Q: What does GGA-PBEsol give for LiTaO3 in R-3c (+2.25% shear strain between [0001] and [1-100])?
A: The ΔE vs. the undeformed cell is 1.890 meV per atom and the shear stress τ is 2.539 GPa.